First-principles data

| formula | space group | system | theory | remark | largest atomic spin magnetic moment [μ_B] |
|---|---|---|---|---|---|
| VIrO4 | I41md | - | PBE+U | - | 1.290 |
| Al9Fe3Ca | R32, no. 155 | - | GGA-PBE | - | 0.880 |
| CrFeBr6 | - | sheet | HSE06 | not the ground state; doubtful | 4.013 |
| Cr3TiS6 | R3, no. 146 | - | GGA-PBEsol | doubtful | 2.127 |